DFT results

| compound | symmetry | method | polycrystalline shear modulus in the Voigt-Reuss-Hill approximation [GPa] | Young's modulus (Voigt–Reuss–Hill average) [GPa] | isotropic Poisson ratio (VRH) |
|---|---|---|---|---|---|
| SnPtS4 | C2/m | PET-OMat-S+D3(BJ) (machine-learned potential) | 23.34 | 58.27 | 0.248 |